* α-cristobalite SiO2(101) with 4.9 single silanols per nm², etch step (*CH2)2(*O)SiF + H(g) → (*CH2)(*O)SiHF + *CH2• (H• breaking the Si-C back bond, from the Si side; CH2 in place of two of the site's O neighbours), 1.63 nm² cell: HSE06-D3(BJ)//r2SCAN+rVV10 (remark: this method missed its lab check on barriers; semilocal DFT tends to lower or remove radicals' barriers) barrier height measured from the adsorbed state 0.79 eV, highest overall barrier between any state and a later state on the energy profile 0.79 eV
* Ge(100)-(2×1), with one H on each dimer atom, etch step (*Ge)GeF3 + HF(g) + NH3(g) → *GeH + GeF4(g) + NH3(g) (HF breaking the last Ge-Ge back bond, with NH3 as the proton's relay; once the site has reacted with 2 HF), 1.28 nm² cell: r2SCAN+rVV10 (remark: this method missed its lab check on barriers; a higher saddle may lie on the way; the saddle covers only part of the step) barrier height ΔE‡ above the adsorbed pre-reaction complex 1.59 eV, relative TS energy (separated reactants = 0) 0.33 eV, overall reaction barrier, taken as the greatest climb from any state to a later one on the energy profile including desorption 1.73 eV